r²SCAN run on As2 Co1 Mg2 Ru1 [Ibam] finished: number of electrons in occupied 4p states per As atom = 4.1, occupied As 4p band centre relative to EF = -4.54 eV
r2SCAN+rVV10 run on C13H8BrClFNO [P-1] finished: Vzz(Cl) = 35.3 ×10²¹ V/m², electric field gradient asymmetry η at the chlorine nucleus = 0.10, magnitude of e²qQ/h at the Cl site = 69.8 MHz, highest-frequency Cl NQR line = 35.0 MHz, Vzz(F) = 27.3 ×10²¹ V/m², electric field gradient asymmetry η at the fluorine nucleus = 0.18
r²SCAN run on CeBiPuO2 [I4mm] finished: number of electrons in occupied 6p states per Bi atom = 3.5, occupied Bi 6p band centre relative to EF = -1.89 eV, number of electrons in occupied 6d states per Pu atom = 1.6, occupied Pu 6d band centre relative to EF = -4.36 eV, number of electrons in occupied 5f states per Pu atom = 5.2, occupied Pu 5f band centre relative to EF = -1.14 eV
r2SCAN+rVV10 run on S7 Sb2 Ta2 [Imm2] finished: splitting of the top two valence bands = 1.05 eV
r2SCAN+U run on Co1 Cu1 Na1 O4 [P2/m] finished: λ at the reflectance dip = 420 nm, minimum reflectance of the dip = 18 %
r2SCAN shifted to the HSE06 gap run on Bi2 Mg1 O6 Ti1 [P1] finished: direct absorption onset at α = 1 μm⁻¹ = 4.39 eV, calculated onset–gap separation (E_onset − E_gap) = 1.05 eV, direct absorption onset at α = 10 μm⁻¹ = 4.66 eV, direct optical absorption coefficient α at λ = 589 nm = 0.00 per μm, photovoltaic efficiency limit of a 0.5 μm film from direct optical transitions = 0.0 %
r²SCAN run on In3 Pd1 Pt2 Y3 [P-62m] finished: elastic stiffness constant C11 = 155 GPa, elastic stiffness constant C12 = 81.0 GPa, elastic stiffness constant C13 = 88.5 GPa, elastic stiffness constant C33 = 124 GPa, elastic stiffness constant C44 = 54.1 GPa
r2SCAN+rVV10 run on C8H16I4O4U [P21/c] finished: number of electrons in occupied 6d states per U atom = 2.0, occupied U 6d band center relative to the valence band maximum = -3.50 eV, number of electrons in occupied 5f states per U atom = 2.9, occupied U 5f band center relative to the valence band maximum = -0.46 eV, number of electrons in occupied 1s states per H atom = 0.7, occupied H 1s band center relative to the valence band maximum = -5.70 eV
r²SCAN run on Ag2 Cr2 P1 S6 [C2/m] finished: fractional change in magnetic moment per fractional change in volume = 0.13, bulk modulus of elasticity = 18.8 GPa
r²SCAN run on Li2 Mg1 O4 Ru1 [P2/m] finished: number of electrons in occupied 4d states per Ru atom = 5.9, occupied Ru 4d band center relative to the valence band maximum = -3.80 eV, number of electrons in occupied 2p states per O atom = 5.2, occupied O 2p band center relative to the valence band maximum = -4.15 eV
r²SCAN run on Au3 La4 Ni1 [Pmm2] finished: ε2^inter(3 eV) = 8.0, ε2^inter(5 eV) = 5.6
r²SCAN run on Ir1 Mn1 Pd6 [Fm-3m] finished: average Bader charge of Mn = 1.01 e, average Bader charge of Ir = -0.14 e, average Bader charge of Pd = -0.14 e
r2SCAN+U run on F7 Li3 W1 [R3m] finished: energy above the convex hull = 55 meV atom⁻¹, volumetric mass density = 4.30 g/cm³
r2SCAN+rVV10 run on Sb1 V1 [Pmma] finished: average Bader charge of V = 0.54 e, average Bader charge of Sb = -0.54 e
r²SCAN run on O2 Pd1 Sr1 [Cmme] finished: reflectivity at 450 nm = 19 %, reflectivity at 550 nm = 16 %, reflectivity at 633 nm = 21 %, reflectivity at 650 nm = 23 %
r2SCAN+SOC run on Cu1 Li1 O1 [I4/mmm] finished: valence-band spin splitting = 0.00 meV, valence-band spin-splitting coefficient α = 0.00 eV Å, magnitude of the conduction-band spin splitting = 0.00 meV, k-linear conduction-band spin-splitting coefficient = 0.00 eV Å
r2SCAN+rVV10 shifted to the HSE06 gap run on K2 La1 Te4 Y1 [P2/m] finished: n(589 nm, E ⊥ ab) = 2.57, b-axis refractive index at 589 nm = 2.85, refractive index at 589 nm for light polarized along a = 2.86
r²SCAN run on ScNbMo14 [Cmmm] finished: D(EF) = 0.50 per eV per atom
r²SCAN run on Hf1 Mo1 Nb1 Zn1 [P4mm] finished: calculated energy gap including spin-orbit interaction = 0.00 eV
r²SCAN run on O7 Sr1 Ti2 Zn2 [Imm2] finished: number of electrons in occupied 3d states per Zn atom = 9.9, occupied Zn 3d band center relative to the valence band maximum = -4.76 eV, number of electrons in occupied 3d states per Ti atom = 2.0, occupied Ti 3d band center relative to the valence band maximum = -3.37 eV, number of electrons in occupied 2p states per O atom = 5.1, occupied O 2p band center relative to the valence band maximum = -2.65 eV
r²SCAN run on Ga1 Hf1 Ru1 Sc1 [P4mm] finished: mean Sc Bader volume = 10.9 Å3, mean Hf Bader volume = 14.3 Å3, mean Ru Bader volume = 23.2 Å3, mean Ga Bader volume = 21.9 Å3
r²SCAN run on Cu2 Sr3 [R-3] finished: formation energy per atom = 0.00 eV atom⁻¹
r²SCAN run on Ce4 O4 S4 Ti1 [C2/m] finished: magnetization M = 0.31 μ_B/atom
r²SCAN run on Ba1 Si1 Zn1 [Pmmm] finished: number of electrons in occupied 5p states per Ba atom = 6.0, occupied Ba 5p band centre relative to EF = -13.61 eV, number of electrons in occupied 3d states per Zn atom = 10, occupied Zn 3d band centre relative to EF = -7.20 eV, number of electrons in occupied 3p states per Si atom = 3.9, occupied Si 3p band centre relative to EF = -2.03 eV